Simulation summary

F migration along O-Si⁴⁺-O in a-SiO₂ (charge state -1, model E, site 31, Si-O-Si angles 120° and 120°) by PET-MAD (a learned potential) => ΔE_f referenced to the atom in the Si crystal and the host at the same charge q 1.29 eV, migration barrier 1.59 eV
a Σ5(310) grain boundary in Co, second form by DFT (r2SCAN) => grain-boundary energy γ_GB 1.70 J/m², excess volume V_ex 0.0483 Å, grain boundary specific resistivity 0.536 fΩ m²
O₂ on Ta(110) precovered with 1/2 ML O by PET-MAD (a learned potential) => activation energy for O₂ dissociation 0.00 eV, O₂ dissociative chemisorption energy -10.1 eV
In substituting for Si in plane 2 (site 1, 4 Si neighbors) at the a-Ti₀.₅₀Si₀.₅₀/Si interface, sample 17 by DFT (r2SCAN) => volume expansion caused by the dopant 6.56 Å^3, energy left over after taking out the dopant atom 0.00023 eV, magnitude of the irreversible volume change left after dopant removal 0.093 Å^3
O/Nb(110) after exposure to 3 L of O₂ at 700 K by kinetic Monte Carlo on PET-MAD (a learned potential) => oxygen coverage 0.51 ML
Σ = 11 (113) boundary in iridium containing one Si interstitial at position 1 and one H interstitial at position 2 by PET-MAD (a learned potential) => per-defect segregation energy -0.264 eV, grain-boundary energy γ_GB -0.233 J/m², excess volume V_ex 1.20 Å
O₂ on pristine Ru(0001) by PET-MAD (a learned potential) => activation energy for O₂ dissociation 0.00 eV, O₂ dissociative chemisorption energy -7.26 eV
Si²⁺–O–Si⁴⁺ migration pathway for S across bridge #29 (171° angle at O) at the model A Si(001)–SiO₂ interface by hybrid DFT (HSE06) => formation energy with respect to the atom in crystalline silicon 1.44 eV, energy after the jump minus energy before 0.294 eV, migration barrier 0.675 eV
atomic oxygen on the Pt monolayer supported on Au(111) at a strain of +2% by r²SCAN (our DFT code) (remark: may be unconverged) => work-function change Δφ at 1/4 monolayer -0.03 eV
O/Zr(0001) after exposure to 30 L of O₂ at 400 K by kinetic Monte Carlo on BEEF-vdW (VASP) => oxygen coverage 0.97 ML
O₂ on Ir(111) precovered with 3/4 ML O by PET-MAD (a learned potential) => activation energy for O₂ dissociation 0.19 eV, O₂ dissociative chemisorption energy -1.75 eV
P for Si in plane 3 (site 3, with 4 Si as neighbours) at a contact of amorphous Co0.50Si0.50 on Si, sample 2 by HSE06 (our DFT code, unrelaxed) => energy of segregation from the bulk -0.643 eV, electron barrier height shift -0.934 eV
chemisorbed oxygen on Pd(111) with -4% lattice strain by BEEF-vdW (Quantum ESPRESSO, free layers: 2, k points: 12, layers: 4) => adsorption energy of atomic oxygen at 1/4 monolayer coverage -0.926 eV, work-function change Δφ at 1/4 monolayer 0.61 eV
a (20-21) grain boundary in Ru with O in hole 2 by PET-MAD (a learned potential) => per-defect segregation energy -0.965 eV, excess volume V_ex 0.336 Å
Ge hopping along Si¹⁺-O-Si³⁺ at a Si(110)/SiO2 interface, model D (across 25: Si-O-Si 152°) at -4.0% strain by PET-MAD (a learned potential) => formation energy with respect to the atom in crystalline silicon 3.00 eV, migration barrier 1.71 eV
B for Si in plane 5 (site 1, with 4 Si as neighbours) at a contact of amorphous Ti0.50Si0.50 on Si, sample 3 by PET-MAD (a learned potential, unrelaxed) => energy of segregation from the bulk -0.124 eV